First-principles data

trigonal CdZn₅SeTe₅ (space group P3m1), I_Se, on 1 of 4 sublattice sites by r²SCAN50 (remark: doubtful) → calculated widest gap near the Fermi level 1.789 eV, net spin moment of the cell 1 μB
CsThS2F (space group P21/m), (100) surface, 7.9 Å film by DFT-HSE06 → ionization energy 5.84 eV
monoclinic SrV₃O₈ (space group C2/m), (110) surface, 14.0 Å thick by DFT (LDA) → magnetic moment 0.08 μB per atom
trigonal TaNbCAs (space group P3̄m1), Si_As, on 1 of 8 sublattice sites by r²SCAN+SOC → density of states within about 0.4 eV of the Fermi level 0.308 states/eV per atom
trigonal silver aluminum disulfide (space group P3m1), Te_Ag, on 1 of 9 sublattice sites by DFT-r2SCAN → calculated widest gap near the Fermi level 1.633 eV, calculated gap between filled and empty levels 0.000 eV; vs observed: undoped AgAlS2 (chalcopyrite, I-42d): band gap = 3.13 eV
orthorhombic indium(II) sulfide (space group Pnnm), Ca_In, on 1 of 16 sublattice sites by DFT-HSE06 → lattice constant a 4.608 Å, lattice constant b 10.85 Å, lattice constant c 3.986 Å, mean distance from the doped site to its 4 nearest neighbours 2.826 Å, change in volume per atom -2.355 %
L21 MnFe₂Al, Pt_Al, dopant: Pt, 25% by OFR2 (remark: not the ground state) → density of states within about 0.4 eV of the Fermi level 1.292 states/eV per atom, spin polarisation near the Fermi level 8.63 %, net spin moment of the cell 18.92 μB, largest spin moment on one atom 1.850 μB
orthorhombic WInO₄ (space group Cmmm) by DFT-PBEsol → elastic Debye temperature 451.4 K
monoclinic Mg₂CdZnS₄ (space group Cm) by DFT-PBEsol (remark: without LO-TO splitting) → highest zone-center phonon 359 cm⁻¹
rhombohedral In₆Al₇ (space group R3̄m) by DFT-r2SCAN → volume 20.9 Å³ per atom
hexagonal Ta₃V₂N₅ (space group P6̄m2), v_Ta[0] (site 1 of 2), relative to the pure elements, supercell of 40 atoms by DFT-r2SCAN → formation energy 3.71 eV
rhombohedral KNa₂AcI₆ (space group R3) by DFT-r2SCAN → lattice constant a 8.284 Å, lattice constant c 22.59 Å
monoclinic Ag₃SbTe₄ (space group C2/m) by AM05 → density of states within about 0.4 eV of the Fermi level 0.438 states/eV per atom
monoclinic HfVW₂O₁₀ (space group Cm) by DFT-HSE06 → largest spin moment on one atom 0.956 μB
monoclinic Bi₅SbSe₃Te₆ (space group Cm), two-dimensional structure, 2 ML by HSE06+D3(BJ) → calculated band gap 0.85 eV
monoclinic Sc₃GaN₄ (space group C2/c) by DFT-r2SCAN → mean distance from Ga to its 6 nearest neighbours 2.201 Å
tetragonal CsClF (space group I4/mmm) by DFT-PBEsol → shear modulus (Hill average) 8.13 GPa, Young's modulus (Hill average) 21.49 GPa, elastic constant C11 28.03 GPa, elastic constant C12 15.69 GPa, elastic constant C13 11.22 GPa
tetragonal FrLiPo (space group P4/nmm), (100) surface, 10.3 Å thick by DFT-HSE06 → calculated band gap 1.84 eV
WAl4 (space group Cm), Na substituting for W (11-fold site), 1 in 6 by DFT-r2SCAN → density of states within about 0.4 eV of the Fermi level 0.236 states/eV per atom
tetragonal V₁₄MoIr (space group P4/mmm), v_V[0] (site 5 of 5), relative to the pure elements, supercell of 32 atoms by SevenNet-l3i5 (machine-learned potential) → formation energy 2.21 eV
monoclinic Cs₄Te₅Se (space group Cm) by DFT-r2SCAN → density 4.462 g/cm³, mean distance to the nearest neighbour 3.127 Å, lattice constant a 12.46 Å, lattice constant b 8.600 Å, lattice constant c 8.672 Å, β of the conventional cell 90.92 °
cubic Pt₇Cu (space group Fm3̄m) by SOGGA11 → density of states within about 0.4 eV of the Fermi level 1.237 states/eV per atom
rhombohedral NiAg₂Cu₄ (space group R3m), (112̄0) surface, 6.6 Å thick by DFT-PBEsol → density of states within about 0.2 eV of the Fermi level 0.495 states/eV per atom, spin polarisation near the Fermi level -22.49 %, largest spin moment on one atom 0.439 μB
tetragonal Ti₃MnRh₂ (space group P4/mmm), Mo_Ti (14-fold site), on 1 of 12 sublattice sites by DFT-PBEsol → density of states within about 0.4 eV of the Fermi level 0.856 states/eV per atom